First-principles data

ordered Ge₀.₅Si₀.₅O₂ (space group P4̄2₁m, tetragonal), biaxially strained by +1.2% in the (100) plane by rigid-ion Morse (force field) => volume 9.0 Å³/atom
hexagonal diamond (carbon) by r2SCAN => theoretical smallest direct gap 5.230 eV; vs measured: C (diamond, Fd-3m): smallest direct gap = 7.3 eV (Γ25'v to Γ15c)
Ba2SrTi3O9 (space group P4mm), +1.5% biaxial strain in the (100) plane by rigid-ion Morse (force field) (remark: doubtful) => energy relative to the unstrained cell 3.709 meV/atom, mean in-plane stress, positive in tension 3.074 GPa
PbSb2O6-type strontium metaantimonate, -3% strain applied along the [0001] axis by HSE06@PBE => theoretical smallest direct gap 4.837 eV